With DFT-HSE06, we obtain for a neutral vacancy on the cadmium sublattice (site 6 of 6) in Cd6S2Se3Te (space group P3m1, #156) (48-atom cell, from the pure elements) (remark: doubtful: it includes the strain energy of another functional's geometry) a defect formation energy of 4.04 eV.

Calculations on a neutral Pd-on-Fe antisite (next to 6 Ni, 2 Pd and 4 Pt) in Fe3Pt4PdNi4 (space group Pm) (24-atom cell, from the pure elements) with DFT-PBEsol yield a defect formation energy of 0.28 eV.

Calculations on neutral interstitial aluminum in Ti2AlN (space group R3m, #160) (28-atom cell, from the pure elements) with DFT-PBEsol (remark: doubtful: the cell, or its vacuum, may be too small for this result) yield a defect formation energy of 1.79 eV.

With DFT-HSE06, we obtain for a neutral vacancy on the gold sublattice in Au2In6Sn (space group P-3m1, #164) (36-atom cell, from the pure elements) (remark: doubtful: it includes the strain energy of another functional's geometry) a defect formation energy of 1.29 eV.